DFT results

DFT-LDA gives La₂SeSPo (Cm, No. 8) a mixing energy relative to La₂S₂Po and La₂Se₂Po in the P3̄m1 structure of 13.85 meV per atom.